Computed values

With r²SCAN+U shifted to the HSE06 gap, we obtain for NiFe3V2(PO4)6 (P1) a computed absorption onset relative to the band gap of 0.06 eV, a lowest photon energy with direct absorption coefficient α_dir ≥ 10 μm⁻¹ of 1.92 eV, a direct absorption coefficient at 589 nm of 2.8 per μm and an ideal PCE at 0.5 μm absorber thickness (direct transitions only) of 23.5 %.

With r²SCAN+rVV10 shifted to the HSE06 gap, we obtain for Cs3La2NpTe6 (C2/m) a computed absorption onset relative to the band gap of 0.48 eV, a lowest photon energy with direct absorption coefficient α_dir ≥ 10 μm⁻¹ of 3.28 eV, a direct absorption coefficient at 589 nm of 0.00 per μm and an ideal PCE at 0.5 μm absorber thickness (direct transitions only) of 12.9 %.

Calculations on NaCeTi2O6 (R32) with r²SCAN+U shifted to the HSE06 gap yield a computed absorption onset relative to the band gap of 0.05 eV, a lowest photon energy with direct absorption coefficient α_dir ≥ 10 μm⁻¹ of 4.57 eV, a direct absorption coefficient at 589 nm of 0.56 per μm and an ideal PCE at 0.5 μm absorber thickness (direct transitions only) of 18.6 %.

Calculations on KCoIrSe3 (P21/m) with r²SCAN shifted to the HSE06 gap yield a computed absorption onset relative to the band gap of 0.10 eV, a lowest photon energy with direct absorption coefficient α_dir ≥ 10 μm⁻¹ of 2.26 eV, a direct absorption coefficient at 589 nm of 8.6 per μm and an ideal PCE at 0.5 μm absorber thickness (direct transitions only) of 21.3 %.

Calculations on CrOSe (C2/m) with r²SCAN shifted to the HSE06 gap yield a computed absorption onset relative to the band gap of 0.45 eV, a lowest photon energy with direct absorption coefficient α_dir ≥ 10 μm⁻¹ of 2.47 eV, a direct absorption coefficient at 589 nm of 0.36 per μm and an ideal PCE at 0.5 μm absorber thickness (direct transitions only) of 14.5 %.

With r²SCAN shifted to the HSE06 gap, we obtain for AgMg2PuO6 (R3) a computed absorption onset relative to the band gap of 0.22 eV, a lowest photon energy with direct absorption coefficient α_dir ≥ 10 μm⁻¹ of 2.09 eV, a direct absorption coefficient at 589 nm of 14 per μm and an ideal PCE at 0.5 μm absorber thickness (direct transitions only) of 19.4 %.

Calculations on Sc2Cl3 (C2/m) with r²SCAN+rVV10 shifted to the HSE06 gap yield a computed absorption onset relative to the band gap of 0.05 eV, a lowest photon energy with direct absorption coefficient α_dir ≥ 10 μm⁻¹ of 1.45 eV, a direct absorption coefficient at 589 nm of 36 per μm and an ideal PCE at 0.5 μm absorber thickness (direct transitions only) of 31.0 %.

Calculations on SrCmVO4 (Aem2) with r²SCAN+U shifted to the HSE06 gap yield a computed absorption onset relative to the band gap of 0.09 eV, a lowest photon energy with direct absorption coefficient α_dir ≥ 10 μm⁻¹ of 2.72 eV, a direct absorption coefficient at 589 nm of 0.00 per μm and an ideal PCE at 0.5 μm absorber thickness (direct transitions only) of 10.8 %.